Within HSE06, LiNi2Br6 (C2/m) is found to have a sizes of the largest moments within atomic spheres (Ni) of 1.55 μB and a sizes of the largest moments within atomic spheres (Br) of 0.14 μB.
Within HSE06, C₅H₉Cl₅MoNO₂ (P2₁) is found to have a sizes of the largest moments within atomic spheres (Mo) of 0.38 μB.